Ti3Ir2CuGaAl2 (Amm2), neutral gallium-on-iridium antisite defect (GaIr), 27-atom host supercell, chemical potentials taken from the elemental phases by MS-PBEl (remark: doubtful: it includes the strain energy of another functional's geometry) => energy of formation 1.53 eV
ZrAuInSn (Pmmm), neutral zirconium-on-tin antisite defect (ZrSn), 32-atom host supercell, chemical potentials taken from the elemental phases by MACE-MPA-0 (machine-learned potential) => energy of formation 0.08 eV
HfSnS2Te2 (P-3m1), neutral Te vacancy, 24-atom cell, from the pure elements by r2SCAN meta-GGA (remark: doubtful: it includes the strain energy of another functional's geometry) => energy of formation 3.09 eV
In2GaAlN4 (P-42m), neutral Ga vacancy, 32-atom cell, from the pure elements by PET-OMat-S (machine-learned potential) => energy of formation 6.91 eV
Co3Al3Si (R-3m), neutral missing silicon atom (VSi), 28-atom host supercell, chemical potentials taken from the elemental phases by PET-OMat-S (machine-learned potential) => energy of formation 2.16 eV
LaInPo2 (Amm2), neutral copper at an interstitial site (Cu_{i}), 24-atom host supercell, chemical potentials taken from the elemental phases by GGA-PBEsol => energy of formation 0.96 eV
Zr2MnZn (P4/mmm), neutral missing zinc atom (VZn), 32-atom host supercell, chemical potentials taken from the elemental phases by r2SCAN+rVV10 => energy of formation 1.62 eV
Y3Zr3TaN8 (R-3m), neutral Zr vacancy, 30-atom cell, from the pure elements by GGA-PBEsol => energy of formation 7.44 eV
Sr5Al6 (P-6m2), neutral missing strontium atom (VSr) (16-fold site), supercell of 33 atoms, under aluminum-rich conditions by r2SCAN+SOC (remark: doubtful: it includes the strain energy of another functional's geometry) => energy of formation 0.91 eV
ordered InP0.25As0.5Sb0.25 (P-42m), neutral antimony-on-arsenic antisite defect (SbAs), 32-atom host supercell, chemical potentials taken from the elemental phases by r2SCAN meta-GGA => energy of formation 0.38 eV
NbPd6Cu (P4/mmm), neutral copper-on-palladium antisite defect (CuPd) (next to 4 Cu and 8 Pd), 32-atom host supercell, chemical potentials taken from the elemental phases by HSE06 hybrid DFT (remark: doubtful: it includes the strain energy of another functional's geometry) => energy of formation -0.08 eV
ZrCuAl (P-6m2), neutral missing zirconium atom (VZr) (site 2 of 2), 36-atom host supercell, chemical potentials taken from the elemental phases by SOGGA (remark: doubtful: it includes the strain energy of another functional's geometry) => energy of formation 3.73 eV